Calculated properties

r2SCAN gives W4Mo in Fmmm (+0.8% uniaxial strain along [010]) a lattice parameter a of 3.157 angstrom, a cell parameter along the b axis of 4.516 angstrom, a c lattice constant of 22.32 angstrom, a density ρ of 17.35 g/cc, a ⟨d$_{NN}$⟩ of 2.732 angstrom and a shortest center-to-vertex distance in the Mo coordination polyhedron of 2.730 angstrom. HSE06 gives Cu$_{2}$Ga$_{2}$STe$_{3}$ in C2 a lattice parameter a of 12.95 angstrom, a cell parameter along the b axis of 5.909 angstrom, a c lattice constant of 5.876 angstrom, a density ρ of 5.606 g/cc, a ⟨d$_{NN}$⟩ of 2.434 angstrom and a lattice parameter β (conventional cell) of 116.1 degrees. r2SCAN predicts that wurtzite BN (uniaxial strain ε = +2.4% along [11$\bar{2}$0]) has a lattice parameter a of 2.556 angstrom, a c lattice constant of 4.207 angstrom, a density ρ of 3.418 g/cc, a ⟨d$_{NN}$⟩ of 1.561 angstrom, a shortest center-to-vertex distance in the B coordination polyhedron of 1.561 angstrom and a longest B bond length in the first coordination shell of 1.584 angstrom. In the lab, unstrained BN (wurtzite, P63mc) shows a = 2.555, c = 4.21 Å (298 K) and a density of 3.47 g/cm³ (calculated from X-ray data).